DFT results

Calculations on pseudobrookite-type aluminum titanate (+1% uniaxial strain along [001]) with MACE-MPA-0 (machine-learned potential) yield a cell volume per atom of 10.5 Å^3/atom.
With PET-OMat-S (machine-learned potential), we obtain for intermetallic MnIrPt₆ (#139) (+2.4% biaxial strain in the (001) plane) a cell volume per atom of 15.6 Å^3/atom.
Calculations on intermetallic MnCoZn₂ (#123) with rMS-RPBEl yield a cell volume per atom of 12.8 Å^3/atom.
With EAM (force field), we obtain for intermetallic Ta₂W₅ (#12) (+2% biaxial strain in the (001) plane) a cell volume per atom of 16.8 Å^3/atom.
Calculations on Mn6GaGe (P4/mmm) (-1% biaxial strain in the (100) plane) with DFT (PBEsol) yield a cell volume per atom of 11.9 Å^3/atom.
With DFT (PBEsol), we obtain for intermetallic Mg₅Pd₃ (#65) a cell volume per atom of 16.7 Å^3/atom.
Calculations on Sn₄Pb₄SeTe₇ (#160) (at 3 GPa) with DFT (PBEsol) yield a cell volume per atom of 29.9 Å^3/atom.
Calculations on the indium gallium phosphide In₅GaP₆ (#156) (-1% biaxial strain in the (0001) plane) with DFT (r2SCAN) yield a cell volume per atom of 24.4 Å^3/atom.
With DFT (PBEsol), we obtain for the lithium iron fluoride LiFeF₆ (#148) a cell volume per atom of 13.5 Å^3/atom.
Calculations on the platinum silicide PtSi₂ (#58) with CHGNet 0.3.0 (machine-learned potential) yield a cell volume per atom of 16.2 Å^3/atom.
With PET-OMat-S (machine-learned potential), we obtain for Ti2Al3Ru3 (R-3m) a cell volume per atom of 14.9 Å^3/atom.
With EAM (force field), we obtain for intermetallic WPd₈ (#139) a cell volume per atom of 15.2 Å^3/atom.